{"compound": "Sn3Ge", "space_group": "C2/c", "system": "(001) surface, 7.9 Å film", "method": "PBEsol", "remark": "doubtful", "near-Fermi-level density of states (DOS, window half-width ≈ 0.2 eV) [states/eV per atom]": 0.466}
{"compound": "AgInSn", "space_group": "P3m1, #156", "method": "PBE", "bulk elastic modulus [GPa]": 49}
{"compound": "(100) SrScSi4 surface", "space_group": "I-4m2, #119", "system": "film thickness 6.3 Å", "method": "LDA", "remark": "doubtful", "near-Fermi-level density of states (DOS, window half-width ≈ 0.2 eV) [states/eV per atom]": 0.444}
{"compound": "(11-20) ilmenite-type MgSnO3 surface", "space_group": "R-3, #148", "system": "film thickness 5.2 Å", "method": "PBE+D3", "electron affinity χ [eV]": 4.8}
{"compound": "HfSnS4", "space_group": "P-3m1, #164", "system": "Ti-on-Hf substitution (TiHf), site fraction 1/4", "method": "B3LYP", "computed largest energy gap near the Fermi level [eV]": 2.000, "computed electronic gap between occupied and empty levels [eV]": 2.000}
{"compound": "GeSb2S4", "space_group": "R3m, #160", "system": "neutral Sb vacancy defect (VSb) (site 1 of 2), 28 atoms per supercell", "method": "rev-vdW-DF2", "average outward relaxation of the first-neighbor shell around the defect [Å]": 0.026, "maximum change in position of a host atom [Å]": 0.735}
{"compound": "Mg2CdZnS4", "space_group": "R3m, #160", "system": "neutral S vacancy defect (VS) (next to 3 Mg and 1 Zn), 32-atom supercell, elemental reference states", "method": "vdW-DF2", "remark": "doubtful: it includes the strain energy of another functional's geometry", "formation enthalpy [eV]": 4.0}
{"compound": "Ta2NbN3", "space_group": "P-6, #174", "system": "W-on-Ta substitution (WTa) (3-fold site), site fraction 1/12", "method": "PBEsol", "cell length a [Å]": 5.185, "c-axis lattice parameter [Å]": 2.891, "mean distance between the dopant and its 3 nearest neighbours [Å]": 2.003, "volume change per atom [%]": -0.246}